{"compound": "RhNiCuGa", "space_group": "F-43m", "method": "MACE-MPA-0 (machine-learned potential)", "atomic volume [Å^3/atom]": 12.7}
{"compound": "Pt3PdNi2Si6", "space_group": "Pmm2", "method": "SOGGA", "atomic volume [Å^3/atom]": 13.2}
{"compound": "Ag4Ni5", "space_group": "C2/m", "method": "EAM (force field)", "atomic volume [Å^3/atom]": 14.1}
{"compound": "NaAuC2", "space_group": "P4/mmm", "method": "DFT-HSE06", "atomic volume [Å^3/atom]": 18.7}